DFT results

the reaction H2* → 2 H* on Mo(110) precovered with 3.6 Br per nm², 1.12 nm² cell | optB88-vdW//rev-vdW-DF2 (remark: the same calculation in rev-vdW-DF2 missed its lab check on clean surfaces' barriers) | activation energy from the adsorbed reactant 0.11 eV | reverse activation barrier from the separately adsorbed products 1.05 eV | transition-state energy relative to the gas-phase reactant -0.22 eV | ΔE$_{TS}$ relative to the clean surface (gas-phase reference for both) 0.05 eV